Calculated properties

1. Sn2AgAu3In2Bi2 in P3m1, No. 156: r2SCAN+D3(BJ)-ATM density of electronic states g(E) within roughly 0.4 eV on either side of the Fermi level 0.382 states/eV per atom
2. ScS in P63/mmc, W substituting for Sc, 1 in 16: r2SCAN+rVV10 density of electronic states g(E) within roughly 0.4 eV on either side of the Fermi level 0.460 states/eV per atom
3. Mg4LaY in F-43m, Hf substituting for Y, 1 in 8: PBEsol density of electronic states g(E) within roughly 0.4 eV on either side of the Fermi level 1.062 states/eV per atom
4. tantalum telluride Ta2Te3, 2D sheet: PBEsol (remark: doubtful) density of electronic states g(E) within roughly 0.4 eV on either side of the Fermi level 0.383 states/eV per atom